Simulation summary

Formula, System, Theory, Remark, Result
a-In-Zn-O (cation ratio In:Zn = 5:1), "In atom (neighbours O at 2.09, 2.10, 2.14, 2.18 and 2.24 Å; nearest metal In at 3.17 Å; 2.1 Å from the defect) at an O vacancy (charge +2; the missing O was bonded to 4 In; nearest metals In at 2.1 Å, In at 2.4 Å, In at 2.6 Å, In at 3.1 Å and In at 3.1 Å)", LAK on r2SCAN geometries, "such values missed their lab check, which had only other elements; a learned potential made the glass", C_Q (e²qQ/h) of ¹¹⁵In 161 MHz; electric field gradient asymmetry parameter 0.51
a-InGaZnO (In:Ga:Zn = 1:2:1), O atom (of those within 4 Å) whose 1s level changes most at an O vacancy (charge 0), r2SCAN with half a core hole, such values missed their lab check; a learned potential made the glass; some sites include a lasting rearrangement of the glass, "site-to-site variation (1σ) in the O K-edge XAS centroid energy across 32 sites 0.30 eV; site-averaged O K-edge NEXAFS centroid for the 7 atoms with a first coordination shell of 2 Ga and 1 Zn (528–548 eV window, 1 eV broadening, calibrated to the experimental peak position of ZnO) 539.13 eV; site-averaged O K-edge NEXAFS centroid for the 3 atoms with a first coordination shell of 2 In and 1 Ga (528–548 eV window, 1 eV broadening, calibrated to the experimental peak position of ZnO) 538.58 eV; site-averaged O K-edge NEXAFS centroid for the 4 atoms with a first coordination shell of 1 In and 2 Ga (528–548 eV window, 1 eV broadening, calibrated to the experimental peak position of ZnO) 538.99 eV; O K-edge XAS centroid (528–548 eV, 1 eV broadening, calibrated to the measured ZnO peak, averaged over the 9 O sites bonded to 1 In, 1 Ga and 1 Zn) 538.90 eV; O K-edge XAS centroid (528–548 eV, 1 eV broadening, calibrated to the measured ZnO peak, averaged over the 3 O sites bonded to 1 In, 1 Ga and 2 Zn) 538.88 eV"
cassiterite (O₂Sn), "P incorporated on the O sublattice, total spin moment of 1 μB in the +4 charge state and 0 μB in the +3 charge state", HSE06, it has rearranged away from the named sites; one charge is never the lowest (negative U); the same atoms are lower as another defect; an unsure charge correction; from an extrapolated curve; such values missed their lab check, "relaxation energy in charge state +3, from the equilibrium geometry of charge state +4 0.39 eV; Huang–Rhys factor in charge state +3, starting from the geometry of charge state +4 8.2"
Al(N(CH₃)₂)2(Me-amd)/RhAl(110) (Al/Rh-terminated), "Me-amd: N,N'-dimethylacetamidinate", optB88-vdW//rev-vdW-DF2, the same calculation in rev-vdW-DF2 missed its lab check on binding energies, "ΔG_ads (harmonic approximation, 400 °C, 10 Pa) -0.06 eV"